DFT results

crystal; symmetry; case; theory; calculated minimum direct band gap [eV]
ordered ScGa2Al0.5In0.5O6; C2, #5; uniaxial strain ∥ [100]: +1%; DFT-HSE06; 4.608